DFT results

[rev-vdW-DF2] the transition state for diffusion of N into the Mo(100) surface, the most weakly bound atom of an adsorbed layer of 5.0 N atoms/nm² (4 per cell), with the others left on the surface, between its most stable site on the surface and that up to 2.15 Å deep: height of N above the clean surface's top atoms = -0.95 Å, distance from N to the nearest Mo = 1.93 Å, distance from N to the nearest other N of the layer = 3.88 Å, Bader charge of N = -1.43 e
[rev-vdW-DF2] subsurface interstitial N under the Ru(10-10) surface, the most weakly bound atom of an adsorbed layer of 10.1 N atoms/nm² (7 per cell), with the others left on the surface, most stable site 2.15 to 4.3 Å deep: height of N above the clean surface's top atoms = -3.65 Å, distance from N to the nearest Ru = 1.96 Å, distance from N to the nearest other N of the layer = 4.53 Å, Bader charge of N = -1.00 e
[rev-vdW-DF2] subsurface interstitial N under the Si-terminated tetragonal WSi2(112) surface, the most weakly bound atom of an adsorbed layer of 9.7 N atoms/nm² (8 per cell), with the others left on the surface, most stable site up to 2.15 Å deep (remark: the layer reconstructs the surface, and other reconstructions may be lower): height of N above the clean surface's top atoms = -1.11 Å, distance from N to the nearest Si = 1.80 Å, distance from N to the nearest W = 2.16 Å, distance from N to the nearest other N of the layer = 2.49 Å, Bader charge of N = -1.88 e
[rev-vdW-DF2] the transition state for diffusion of N into the Al/Ru-terminated RuAl(110) surface, 1.3 N atoms/nm², between its most stable site up to 2.15 Å deep and that 2.15 to 4.3 Å deep: height of N above the clean surface's top atoms = -1.07 Å, distance from N to the nearest Ru = 1.82 Å, distance from N to the nearest Al = 1.91 Å, Bader charge of N = -1.44 e
[rev-vdW-DF2] atomic N on the Ni/Si-terminated NiSi(010) surface, axes b < a < c, the most weakly bound atom of an adsorbed layer of 5.2 N atoms/nm² (3 per cell), with the others left on the surface, most stable site: height of N above the clean surface's top atoms = 0.48 Å, distance from N to the nearest Si = 1.75 Å, distance from N to the nearest Ni = 2.07 Å, distance from N to the nearest other N of the layer = 2.89 Å, Bader charge of N = -1.84 e
[rev-vdW-DF2] N(ads) on the (Al,Rh)-terminated (110) face of RhAl, the most weakly bound atom of an adsorbed layer of 5.3 N atoms/nm² (4 per cell), with the others left on the surface, most stable site (remark: metastable, as a structure with two adatoms bonded lies lower): height of N above the clean surface's top atoms = 1.09 Å, distance from N to the nearest Al = 1.84 Å, distance from N to the nearest Rh = 1.98 Å, distance from N to the nearest other N of the layer = 3.33 Å, Bader charge of N = -1.59 e
[rev-vdW-DF2] the transition state for diffusion of N into the Si/Ti-terminated C54-TiSi2(131) surface, axes a < b < c, the most weakly bound atom of an adsorbed layer of 9.5 N atoms/nm² (7 per cell), with the others left on the surface, between its most stable site up to 2.15 Å deep and that 2.15 to 4.3 Å deep (remark: the layer reconstructs the surface, and other reconstructions may be lower): height of N above the clean surface's top atoms = -2.46 Å, distance from N to the nearest Si = 1.75 Å, distance from N to the nearest Ti = 1.94 Å, distance from N to the nearest other N of the layer = 3.26 Å, Bader charge of N = -2.07 e